Calculated properties

SevenNet-l3i5 (machine-learned potential) run on L12 TiPd3, +1% (001) biaxial strain (remark: without LO-TO splitting) finished: highest zone-center phonon = 212 cm⁻¹
PET-OMat-S (machine-learned potential) run on Al4PNSb2 (#38) (remark: without LO-TO splitting) finished: highest zone-center phonon = 540 cm⁻¹
PBEsol run on zirconium titanium platinum silicide ZrTi2Pt3Si3 (#156), -2% (0001) biaxial strain (remark: without LO-TO splitting) finished: highest zone-center phonon = 330 cm⁻¹
PBEsol run on W-Cu compound WCu3 (#221), keeping the WRu3 lattice (remark: without LO-TO splitting) finished: highest zone-center phonon = 141 cm⁻¹
AM05 run on strontium nitride SrN6 (#70), external pressure of 2.5 GPa (remark: without LO-TO splitting) finished: highest zone-center phonon = 2161 cm⁻¹
PBEsol run on tungsten molybdenum silicide W2MoSi6 (#21) (remark: without LO-TO splitting) finished: highest zone-center phonon = 422 cm⁻¹
PET-OMAD-S (machine-learned potential) run on Li-Ag-Zn-In compound LiAgZnIn (#216) (remark: without LO-TO splitting) finished: highest zone-center phonon = 314 cm⁻¹
PBEsol run on Cd3Zn4Te7 (R3m) (remark: without LO-TO splitting) finished: highest zone-center phonon = 195 cm⁻¹